Q: What does r2SCAN+rVV10//rev-vdW-DF2 give for CH3CHCHC adsorbed on Si-terminated t-WSi2(112) (remark: the same calculation in rev-vdW-DF2 missed its lab check)?
A: The ΔEf [CH4(g)/H2(g) reference] is 3.38 eV.

Task: estimate the RPBE//rev-vdW-DF2 result for a cyclo[CH(SiI)CHCHCHCH] adsorbate on PtSi(011) with Si termination (axes b < a < c) (remark: the same calculation in rev-vdW-DF2 missed its lab check; some starts fell apart, so it may be short-lived).
Answer: formation energy referenced to gas-phase HI, SiH4, CH4 and H2 5.28 eV

Task: estimate the RPBE//rev-vdW-DF2 result for adsorbed BH2 on Rh(111) with preadsorbed Cl at 4.0 atoms/nm² (in-plane cell area 1.01 nm²) (remark: the same calculation in rev-vdW-DF2 missed its lab check on clean surfaces).
Answer: ΔEf [BH3(g)/H2(g) reference] -1.51 eV and adsorption energy difference from the bare surface (positive if weaker) 0.32 eV

Q: What does optB88-vdW//rev-vdW-DF2 give for adsorbed CH3C(CH)OH on Ru(10-15) (remark: the same calculation in rev-vdW-DF2 missed its lab check)?
A: The E_f [CH4(g)/H2O(g)/H2(g) reference] is 1.89 eV.

Task: estimate the HISS result for substitutional F at the O site in low-density amorphous InGaZnO4 (ρ = 5.24 g/cm³) (threefold O site in the pristine host with Zn at 2.00 Å and In at 2.04 and 2.05 Å, EF = EC, ½F2 and ½O2 as references) (remark: a learned potential made the glass; not checked against measurements; one site in one model).
Answer: E^f (q = +1) -0.71 eV and E^f (q = -1) -0.10 eV

Task: estimate the r2SCAN+rVV10//rev-vdW-DF2 result for adsorbed CH2CHO on Mo(321) (remark: the same calculation in rev-vdW-DF2 missed its lab check).
Answer: E_f [CH4(g)/H2O(g)/H2(g) reference] 0.43 eV

Q: What does HSE06 give for O interstitial in 4:2:3 (In:Ga:Zn) amorphous In-Ga-Zn oxide (mean over 3 sites with 3 In + 1 Zn around the defect's anion, Fermi level at the conduction band minimum, against ½O2) (remark: a learned potential made the glass; not checked against measurements, and a related check on crystals missed)?
A: The E^f (q = -2) is -0.98 eV.

Task: estimate the HISS result for Cl on O's site in amorphous Ga-Zn oxide (Ga:Zn = 1:1) (at an O site originally bonded to Ga at 1.79 Å, Zn at 1.90 Å, Zn at 1.95 Å, Fermi level at the conduction band minimum, against ½Cl2 and ½O2) (remark: a learned potential made the glass; not checked against measurements; one site in one model; the ion has left its site, so it's more like an interstitial near a neutral vacancy).
Answer: E^f (q = -1) 1.57 eV

Q: What does RPBE//rev-vdW-DF2 give for Ru(cyclo[CH2CHCHCHCHCH]) adsorbed on Al-terminated RuAl(100) (remark: the same calculation in rev-vdW-DF2 missed its lab check)?
A: The formation energy w.r.t. Ru(s) + CH4(g) + H2(g) is 7.19 eV.

Q: What does optB88-vdW//rev-vdW-DF2 give for W(cyclo[CCHCHCHCH]) adsorbed on W(110) (remark: the same calculation in rev-vdW-DF2 missed its lab check)?
A: The formation energy w.r.t. W(s) + CH4(g) + H2(g) is 5.30 eV.

Task: estimate the rev-vdW-DF2 result for adsorbed CH2CHCHC on the silicon-terminated (210) surface of TiSi (indexed with b < c < a) (remark: this method missed its lab check).
Answer: ΔEf [CH4(g)/H2(g) reference] 4.09 eV

Task: estimate the rev-vdW-DF2 result for atomic N adsorbed on Al-terminated θ-CuAl2(001) (remark: this method missed its lab check).
Answer: ΔEf [NH3(g)/H2(g) reference] -0.66 eV